DFT results

When a Zn atom (bonded to 4 O at 1.96 to 2.07 Å) in amorphous Ga-Zn-O with Ga:Zn = 1:2 (quenched sample no. 7, free of defects) is calculated with HSE06 on r2SCAN geometries (remark: such values missed their lab check; a learned potential made the glass), the ⁶⁷Zn quadrupolar coupling constant C_Q is 20.7 MHz.